Simulation summary

At the RPBE level, a normal near-interface Si-O bond in the o-Hf0.5Zr0.5O2(100) on a-SiO2 system (0.1 Å into the amorphous SiO2 from interface 2, total charge 0, reaction: among the atoms of Si-O + H2, a step that breaks Si-O and H-H and forms Zr-O, Si-H and O-H) (remark: one path at one site in one model; a more direct path may be much lower; not checked against measurements) shows an energy of the transition state relative to the neutral site alone and H2 in the gas of 2.90 eV.